DFT results

DFT-r2SCAN predicts that M'-type DyTaO<sub>4</sub>(010) surface (terminated by 2 O, with Dy beneath) has an outward displacement of the outermost O atoms relative to the slab centre of 0.00 Å.
DFT-HSE06 gives Be on Si's site in 3C-SiC (F-43m) (remark: shallow levels aren't counted) a highest stable charge state of 0 e and a lowest stable net charge of -2 e.
DFT-r2SCAN predicts that Ni<sub>5</sub>P<sub>2</sub>(10-11) surface (P6<sub>3</sub>cm, No. 185) (Ni-terminated, with NiP, Ni and P beneath) has a work function of 4.73 eV.
r2SCAN with HSE06 band edges gives an O dopant on a N site in Sr<sub>3</sub>BN<sub>3</sub> (P4/mmm, No. 123) (site 1c at 0.5 0.5 0) an E<sub>CBM</sub> - E(+/0) of 0.01 eV.
DFT-r2SCAN gives sulvanite-type Cu<sub>3</sub>VSe<sub>4</sub>(110) surface (terminated by a half layer of Cu<sub>2</sub>Se<sub>2</sub>, with CuVSe<sub>2</sub> beneath, from the bulk band edges) an EA of 3.62 eV.
r2SCAN+rVV10 with HSE06 band edges predicts that a Mg-on-Y antisite in Y<sub>2</sub>MgSe<sub>4</sub> (Fd-3m, No. 227) (remark: further charges may be stable) has an E<sub>ZPL</sub> (electron capture, initial charge 0) of 1.74 eV, a lattice reorganization energy λ (e⁻ capture, initial q = 0) of 0.61 eV, a mean phonon energy ħω for electron capture at q = 0 of 21 meV, a Huang–Rhys factor S (lower bound, electron capture, q = 0) of 29.2, a classical barrier for nonradiative electron capture in the 0 charge state of 0.52 eV and a luminescence band maximum for radiative capture of an electron by the defect with charge 0 of 1.13 eV.
DFT-HSE06 predicts that K<sub>6</sub>Co<sub>2</sub>O<sub>7</sub>(001) surface (P2<sub>1</sub>/c, No. 14) (O-terminated, with K and CoO beneath, from the bulk band edges) has an IP of 5.07 eV.
DFT-r2SCAN gives the (100) surface of Gd3Zn11 (Immm) (ending in Gd3Zn11 over Gd3Zn11) a surface energy of 1.24 J m-2.
r2SCAN with HSE06 band edges predicts that a F dopant on an O site in trirutile-type MgTa<sub>2</sub>O<sub>6</sub> (site 8j at 0.3 0.3 0.32, in the growth that favours it most) (remark: further charges may be stable) has a formation energy E<sub>f</sub> of the defect with charge +1 for a Fermi level at the top of the valence band of -3.28 eV.
DFT-r2SCAN predicts that Sr<sub>6</sub>CaZr(BO<sub>3</sub>)<sub>6</sub>(3-2-12) surface (R-3, No. 148) (O-terminated, with O beneath, from the bulk band edges) has an IP of 6.19 eV.
r2SCAN+rVV10 gives dilute-limit Ba incorporation in rhombohedral Bi (remark: it replaces Bi) an impurity solution energy relative to its pure element of -1.13 eV, an enthalpy of solution at saturation of 1.32 eV and a ΔV of 4.9 Å³ per solute atom.
DFT-HSE06 gives the N-Na pair (N<sub>O</sub>–Na<sub>Zn</sub>) in ZnO (remark: a level of Na_Zn may be missing) an association energy for E<sub>F</sub> = E<sub>v</sub> + E<sub>g</sub>/2 (> 0 is attractive) of 0.36 eV, an association energy for n-type limit, E<sub>F</sub> = E<sub>c</sub> (> 0 is attractive) of -0.78 eV and an association energy for neutral pair from neutral constituents (> 0 is attractive) of 1.17 eV.